{"formula": "SiCl2/NiSi(010) (Ni/Si-terminated, axis convention b < a < c)", "xc": "rev-vdW-DF2", "d_min(Cl–Ni), adsorbate Cl to surface Ni [angstrom]": 2.46, "minimum Si(ads)-Si(surf) bond distance [angstrom]": 2.33, "longest Cl–Si bond in the adsorbed species [angstrom]": 2.16}